Computed values

When In4TiS4 (P21/c) is calculated with HSE06 hybrid DFT, the theoretical minimum direct band gap is 1.59 eV. We ran r2SCAN meta-GGA on cubic SrCu7O12 (Im-3) and found that its largest local moment is 0.57 Bohr magnetons, its saturation magnetisation μ_0M_s is 0.00 T, its absolute value of the spin polarization at E_F is 0.00 % and its energy gain of the FM state over the most stable alternative spin configuration is -31 meV per magnetic atom.